hexagonal Al2Ag3La (P6/mmm) (r2SCAN-optimized geometry) was studied in r2SCAN + spin-orbit coupling, where its Sharvin conductance per unit area through the (0001) plane equals 0.542 ×10¹⁵ S/m², its Sharvin conductance per unit area through the (10-10) plane equals 0.446 ×10¹⁵ S/m², its Sharvin conductance per unit area through the (11-20) plane equals 0.457 ×10¹⁵ S/m² and its Sharvin conductance per unit area through the (10-11) plane equals 0.557 ×10¹⁵ S/m². cubic PbMgLi2 (Fm-3m) (r2SCAN-optimized geometry) was studied in LAK, where its Sharvin conductance per unit area through the (001) plane equals 0.397 ×10¹⁵ S/m², its Sharvin conductance per unit area through the (110) plane equals 0.424 ×10¹⁵ S/m² and its Sharvin conductance per unit area through the (111) plane equals 0.432 ×10¹⁵ S/m². Within r2SCAN + spin-orbit coupling, orthorhombic Cu3Ba2P4 (Ibam) (r2SCAN-optimized geometry with lattice parameters c < a < b) is found to have a Sharvin conductance per unit area through the (111) plane of 0.266 ×10¹⁵ S/m². Within HSE, cubic Ga4Cr (Im-3m) (r2SCAN-optimized geometry) (remark: its Fermi surface is small, so slight doping could change this greatly) is found to have a Sharvin conductance per unit area through the (001) plane of 0.0452 ×10¹⁵ S/m², a Sharvin conductance per unit area through the (110) plane of 0.0454 ×10¹⁵ S/m² and a Sharvin conductance per unit area through the (111) plane of 0.0467 ×10¹⁵ S/m².